Crystal & Space group & Theory & Remark & Energy of mixing from ScNbO4 and ScTaO4 in the I41/a structure [meV/atom] \\
\hline
Sc2TaNbO8 & I-4 & GGA-PBEsol & doubtful: the cell and its end members may not have kept one structure & 0.262 \\